First-principles data

Within PET-OMAD-S (machine-learned potential), TaNbCu3Ru3 (space group P4mm) (remark: without LO-TO splitting) is found to have a top optical phonon of 231 cm-1.

CdPb<sub>6</sub>Se<sub>7</sub> (space group I4/mmm) was studied in GFN1-xTB (tight binding) (remark: without LO-TO splitting), where its top optical phonon equals 170 cm-1.

alpha′-InAg<sub>3</sub> (-0.5% [111] uniaxial strain) was studied in HISS (remark: doubtful: the k-mesh, or the interpolation on it, may be too coarse; without LO-TO splitting), where its top optical phonon equals 149 cm-1.

SnPb<sub>2</sub>Mg<sub>2</sub>S<sub>5</sub> (space group R3m) (-2.4% [0001] uniaxial strain) was studied in r²SCAN (remark: without LO-TO splitting), where its top optical phonon equals 323 cm-1.